Simulation summary

Compound & Space group & Case & Method & Result \\
\hline
Ba3NdIrO6 & R-3c & - & DFT (r2SCAN) & nearest neighbours (Ir–O) 2.13 Å; nearest neighbours (Nd–O) 2.38 Å; nearest neighbours (Ba–O) 2.70 Å \\
tetragonal BaSr$_{2}$SnN & P4/mmm & - & r²SCAN+rVV10 & magnetisation 0.033 T; spin polarisation at Fermi level -18 % \\
CrAsTe & Pca21 & - & DFT (r2SCAN) & other spins edge below the valence band top 0.16 eV; other spins edge above the conduction band bottom 0.54 eV \\
BaSbO2F & Cmcm & 121Sb Mössbauer spectrum & DFT (r2SCAN) & isomer shift against InSb (Sb) -1.04 mm/s; quadrupole coupling (Sb) 15.18 mm/s; field gradient Vzz (Sb) -34.6 ×10²¹ V/m²; field gradient's asymmetry (Sb) 0.22 \\
trigonal Rb$_{3}$I$_{2}$Br & P-3m1 & - & r²SCAN+rVV10 & volume 45.6 Å³ per atom \\
AgNbTe2 & Cm & - & r²SCAN+rVV10 & interband ε2 (3 eV) 13; interband ε2 (5 eV) 11 \\
triclinic C$_{12}$H$_{20}$ & P-1 & - & r²SCAN+rVV10 & energy of formation -0.13 eV per atom \\
CsLaHgTe3 & Cmcm & - & hybrid DFT (HSE06) & calculated least direct gap 1.83 eV; calculated band gap with spin-orbit coupling 1.58 eV; calculated least direct gap with spin-orbit coupling 1.58 eV \\
L12 Ag3Au & Pm-3m & - & DFT (r2SCAN) & mean Bader charge (Ag) 0.12 e; mean Bader charge (Au) -0.36 e \\
trigonal PbSnTeO$_{6}$ & P-31c & - & DFT (r2SCAN) & energy of formation -1.43 eV per atom \\
orthorhombic Ba$_{2}$Al$_{6}$O$_{11}$ & Pnnm & - & DFT (r2SCAN) & gap slope with pressure 48.7 meV/GPa; calculated gap slope with log volume -6.13 eV; calculated least direct gap slope with log volume -6.10 eV; hydrostatic bulk modulus 126 GPa \\
trigonal LiAgNpBr$_{6}$ & P-31c & - & r²SCAN+U & band centre from the valence band top (filled shells, Br 4p) -1.82 eV \\
monoclinic C$_{7}$H$_{4}$Cl$_{4}$FGaO & P2$_{1}$/m & - & r²SCAN+rVV10 & quadrupole coupling size (O) 7.14 MHz; highest NQR line (O) 1.95 MHz; field gradient Vzz (F) 26.8 ×10²¹ V/m²; field gradient's asymmetry (F) 0.29 \\
orthorhombic Ba$_{3}$ZnGa$_{2}$ & Cmmm & - & DFT (r2SCAN) & interband ε2 (3 eV) 3.7; interband ε2 (5 eV) 3.4 \\
tetragonal Ti$_{3}$FeRu$_{4}$ & P4/mmm & - & DFT (r2SCAN) & log moment slope with log volume 0.51; hydrostatic bulk modulus 227 GPa \\
C40H20F8N4O8 & P-1 & - & r²SCAN+rVV10 & nearest neighbours (H–N) 1.04 Å; nearest neighbours (H–O) 1.06 Å; nearest neighbours (C–H) 1.08 Å; nearest neighbours (C–O) 1.22 Å; nearest neighbours (C–N) 1.32 Å; nearest neighbours (C–F) 1.33 Å \\
cubic TlBi$_{3}$F$_{10}$ & Fm-3m & - & DFT (r2SCAN) & electron density of states mass 3.2 m_e; effective density of conduction states at 300 K 1.4e+20 per cm³; distance to the next conduction band 0.00 eV; hole mass 1.8 m_e; hole density of states mass 2.8 m_e; effective density of valence states at 300 K 1.2e+20 per cm³ \\
Cu2AuGeSe4 & I-42m & - & DFT (r2SCAN) & states at Fermi level with spin-orbit coupling 0.62 per eV per atom \\
tetragonal PtAg$_{4}$Zn$_{5}$ & P4/mmm & - & DFT (r2SCAN) & interband ε2 (3 eV) 8.5; interband ε2 (5 eV) 4.5 \\
hollandite-type RbCr$_{4}$O$_{8}$ & - & - & r²SCAN+U & quadrupole coupling size (Cr) 15.0 MHz; highest NQR line (Cr) 8.61 MHz \\
monoclinic MoMn$_{2}$P$_{12}$ & C2/c & - & r²SCAN shifted to the HSE06 gap & calculated onset above band gap 0.46 eV; onset of direct absorption at 10 per μm 2.05 eV; direct absorption at 589 nm 14 per μm; efficiency of an ideal solar cell 0.5 μm thick by direct absorption 16.9 % \\
trigonal AgSb(PO$_{4}$)$_{2}$ & P-3 & - & r²SCAN+SOC & valence spin splitting 0.00 meV; valence spin splitting coefficient α 0.00 eV Å; conduction spin splitting 0.00 meV; conduction spin splitting coefficient α 0.00 eV Å \\
monoclinic Ba$_{4}$SeSI$_{2}$ & P2/m & - & r²SCAN+rVV10 & elastic constant (C46) 14.6 GPa \\
tetragonal EuIn & P4/mmm & - & DFT (r2SCAN) & wavelength (dip in reflectance) 740 nm; reflectance (dip in reflectance) 47 % \\